Calculations on GeWO5 (space group Cc) with r2SCAN+rVV10 yield a density of 6.19 g/cm³, an energy above competing phases of 81 meV/atom and a cohesive energy of 5.88 eV/atom.

Calculations on ZrOs3 (space group Pm-3m) with r²SCAN yield a density of 17.63 g/cm³, an energy above competing phases of 299 meV/atom, a cohesive energy of 7.53 eV/atom and a states at Fermi level of 1.15 per eV per atom.

Calculations on tetragonal CuB₂O₄ (space group #136) with r2SCAN+U yield a density of 4.34 g/cm³ and an energy above competing phases of 149 meV/atom. In experiments on CuB2O4 (tetragonal, I-42d), the density is 3.859 g/cm³.

Calculations on monoclinic Cu₂HgSn₂O₄ (space group #8) with r2SCAN+rVV10 yield a density of 8.63 g/cm³, an energy above competing phases of 70 meV/atom, a cohesive energy of 4.27 eV/atom and a states at Fermi level of 0.11 per eV per atom.

With r2SCAN+rVV10, we obtain for ZnBe2S3 (space group I-4) a density of 3.13 g/cm³, an energy above competing phases of 19 meV/atom and a cohesive energy of 4.24 eV/atom.

Calculations on orthorhombic TiMoPt₂ (space group #51) with r²SCAN yield a density of 14.60 g/cm³, an energy above competing phases of 73 meV/atom, a cohesive energy of 6.09 eV/atom and a states at Fermi level of 0.62 per eV per atom.

With r²SCAN, we obtain for Ag2MgHfO4 (space group Pbcn) a density of 7.41 g/cm³ and a cohesive energy of 5.37 eV/atom.

Calculations on monoclinic NiIn₃O₆ (space group #14) with r2SCAN+U yield a density of 7.25 g/cm³ and an energy above competing phases of 96 meV/atom.

With r²SCAN, we obtain for TaCoAs2 (space group P63/mmc) a density of 10.47 g/cm³, an energy above competing phases of 55 meV/atom, a cohesive energy of 4.99 eV/atom and a states at Fermi level of 0.44 per eV per atom.

Calculations on rhombohedral Ca₄MgCdNiS₇ (space group #160) with r²SCAN yield a density of 3.35 g/cm³, an energy above competing phases of 84 meV/atom and a cohesive energy of 4.35 eV/atom.

With r2SCAN+rVV10, we obtain for Cu2TeS3 (space group P-1) (no spin) a density of 4.75 g/cm³ and a cohesive energy of 3.47 eV/atom.

Calculations on orthorhombic K₂CuMn₂(SH)S₃ (space group #26) with r²SCAN yield a density of 2.97 g/cm³, an energy above competing phases of 31 meV/atom and a cohesive energy of 3.61 eV/atom.

Calculations on ScIn3O6 (space group R3) with r²SCAN yield a density of 6.45 g/cm³, an energy above competing phases of 37 meV/atom and a cohesive energy of 5.14 eV/atom.

With r²SCAN, we obtain for orthorhombic NiFe₂O₄ (space group #74) a density of 5.38 g/cm³, an energy above competing phases of 30 meV/atom and a cohesive energy of 5.17 eV/atom. Experiment gives NiFe2O4 (inverse spinel, Fd-3m) a density of 5.26 g/cm³.

With r²SCAN, we obtain for monoclinic Ga₈C (space group #15) a density of 5.54 g/cm³, an energy above competing phases of 53 meV/atom, a cohesive energy of 3.32 eV/atom and a states at Fermi level of 0.19 per eV per atom.

Calculations on orthorhombic YCrMoN₄ (space group #59) with r²SCAN yield a density of 6.07 g/cm³, an energy above competing phases of 124 meV/atom, a cohesive energy of 5.55 eV/atom and a states at Fermi level of 0.18 per eV per atom.